First-principles data

zinc-blende GeSi, Mg_{Ge} defect, ordered host lattice, charge-neutral defect, N↑ − N↓ = 2 by r2SCAN (remark: rough, as its electronic state depends on the k-points; sensitive to a small gap between the defect's levels) -> Mg–Si stretching force constant for the nearest Si atom 6.7 eV/Å², bond-stretching force constant between magnesium and each of its 2nd to 4th closest silicon atoms 3.8 eV/Å²
intact O₂ molecule in the interstitial space of amorphous In–Ga–Zn oxide (In/Ga/Zn = 4/1/1), void-adjacent site where it sits as triplet O₂ in charge state 0, one O not bonded to any metal, the other bonded to In at 2.59 Å by HSE06 (relaxed in HSE06) (remark: a learned potential made the glass; not checked against measurements, and a related check on crystals missed; one site in one model) -> effective correlation energy U_eff 0.55 eV
reaction Ir(CH2CHCH2)(CO)3(g) → Ir(s) + CH2CCH2(g) + 3 CO(g) + 1/2 H2(g) by ωB97M(2) with measured sublimation enthalpies (remark: the same calculation in ωB97M-V missed its lab check) -> ΔH_rxn(298 K) 3.22 eV
gas-phase dissociative ionization e⁻ + SeMe(vinyl) → Se(vinyl) + CH3⁺ + 2 e⁻ by CCSD(T)//ωB97X-D3(BJ) (remark: not checked against measurements) -> thermochemical threshold at 0 K 12.41 eV
aqueous cleavage of the Si-N bond of Si(NH2)2-NH in the ring Si(NH2)2NH(SiH2NH)2 (a cluster model of silicon nitride) by F⁻, plus 3 explicit H2O, etchant conc. 1 M, proceeding associatively by LC-ωPBE-D3(BJ)/SMD//B3LYP-D4 (remark: this method missed its lab check) -> G(product complex) − G(separated reactants) at 25 °C 8.8 kJ mol⁻¹
CHNC* dissociation into CH* and CN* on Rh(111) by optB88-vdW//rev-vdW-DF2 (remark: the same calculation in rev-vdW-DF2 missed its lab check) -> activation energy (E_a) relative to the adsorbed reactant state 0.57 eV
wurtzite Al₀.₆₇Sc₀.₃₃N with 4.17% Mg and 4.17% Si on the cation sublattice, fully relaxed, single Al₂₈Sc₁₆Si₂Mg₂N₄₈ SQS by PBEsol (remark: the same calculation in r2SCAN+rVV10 missed its lab check) -> optical dielectric constant normal to the c-axis 5.40, ε∞ (E ∥ c) 5.72
gaseous HfCpCl3⁺, doublet, cation of: trichloro(cyclopentadienyl)hafnium by ωB97X-D3(BJ) -> shortest central atom–ligand distance d(Hf–C) 2.573 Å, largest Hf–C separation between centre and ligand 2.636 Å, center-to-ligand Hf-Cl separation 2.299 Å, min ∠Cl-Hf-Cl 107 °, largest Cl–Hf–Cl bond angle 111 °, smallest Cl–Hf–Cp(centroid) angle 103 °
reaction MoOCl4(g) + 3 SiH4(g) → Mo(s) + 2 SiCl2(g) + SiH3OH(g) + 4 H2(g) by r²SCAN+rVV10//rev-vdW-DF2 (remark: this method missed its lab check, putting depositions too far uphill) -> reaction energy from total electronic energies 0.18 eV, Gibbs free energy of reaction at 200 °C and 1 bar partial pressure of each gas -1.89 eV, Gibbs free energy of reaction at 300 °C and 1 bar partial pressure of each gas -2.30 eV, Gibbs free energy of reaction at 400 °C and 1 bar partial pressure of each gas -2.72 eV
WAl5 (space group P6322), (10-11) surface, outer planes as cut: Al/Al/W/Al at depths of 0.0/0.3/0.6/1.0 Å by r²SCAN+rVV10//rev-vdW-DF2 (remark: not checked against measurements) -> vacuum work function 4.2 eV
α-tin(II) oxide (space group P4/nmm, #129), Hᵢ-Hᵢ associate, q = +2 by r2SCAN -> Bader charge on a single O atom at 0.8 Å from the defect centre -1.32 e, Bader charge on a single Sn atom at 2.0 Å from the defect centre 1.33 e, Bader charge on a single O atom at 2.0 Å from the defect centre -1.34 e, Bader charge on a single Sn atom at 2.1 Å from the defect centre 1.32 e, Bader charge on a single O atom at 2.3 Å from the defect centre -1.31 e, Bader charge on a single Sn atom at 2.8 Å from the defect centre 1.33 e
Ru(C₂H₄)Cl(CO)₃* dissociation into RuCl(CO)₃* and C₂H₄* on Ru(0001) by optB88-vdW//rev-vdW-DF2 (remark: the same calculation in rev-vdW-DF2 missed its lab check; a ligand is bound by another atom than usual; only an estimate, as no saddle converged) -> activation energy (E_a) relative to the adsorbed reactant state 0.82 eV
clean c-TaN(100) substrate, distorted, after H₂O adsorption, adsorbed without dissociation, 0.65/nm² by rev-vdW-DF2 (remark: the same calculation in r2SCAN+rVV10 missed its lab check; the thin slab distorts; the surface is metastable, as it has a lower form; at best metastable, as a reacted form is lower in r2SCAN+rVV10) -> E_ad (negative values indicate attraction to the surface) -0.91 eV
dried a-SiO₂ with strained, exposed Si sites and 1.4 free OH/nm², reaction Mo(CO)6 → Mo(CO)5* + CO, A = 1.45 nm² per cell by r²SCAN+rVV10 (remark: not checked against measurements; one patch of a glass that a learned potential made; the slab has a lower form) -> reaction energy to the adsorbed products, relative to the separated reactants 0.24 eV, energy of the separated products relative to the separated reactants 0.58 eV, by-product desorption energy 0.34 eV
zinc-blende gallium monoarsenide (space group F4̄3m, #216), Nᵢ defect, net charge 0, spin state S = 1/2, defect symmetry ~C2v by r²SCAN on HSE06 geometries -> combined contribution of all arsenic atoms to the net spin magnetisation 0.83 electrons, combined contribution of all gallium atoms to the net spin magnetisation 0.10 electrons, combined contribution of all nitrogen atoms to the net spin magnetisation 0.07 electrons
ZrSi2 (space group Cmcm), Ge on Si's site, the 4c Si site whose nearest neighbor is Si at 2.60 Å by PBEsol (remark: not checked against measurements) -> formation energy above that of the most favorable Ge site, at the Zr-rich extreme where the formation energy of a native defect falls to zero 0.00 eV, formation energy above that of the most favorable Ge site, at the Si-rich extreme where the formation energy of a native defect falls to zero 0.07 eV, formation energy above that of the most favorable Ge site, for chemical potentials at the middle of their allowed range 0.00 eV